Crystal & Case & Method & Remark & log10 R$_{uptake}$(bare Si) − log10 R$_{uptake}$(SiOCH) at 400 °C & log10 R$_{uptake}$(bare Si) − log10 R$_{uptake}$(SiOCH) at 500 °C & log10 R$_{uptake}$(bare Si) − log10 R$_{uptake}$(SiOCH) at 600 °C \\
\hline
bare Si(100), with buckled dimers (p(2×2)) versus methylated amorphous SiO2 (a model of SiOCH), with 2.8 Si-CH3 and 1.4 OH per nm² & initial uptake of SiH3Cl with no inhibitor, at 10 Pa precursor & transition-state theory on optB88-vdW//r2SCAN+rVV10 (no better than guessing on published processes) & r2SCAN+rVV10 missed its lab check on sticking probabilities; first steps on ideal surfaces, not a film's selectivity; one patch of a glass that a learned potential made; the slab may have a lower form; this approach missed its lab check on selectivity & 6.6 & 5.7 & 4.3 \\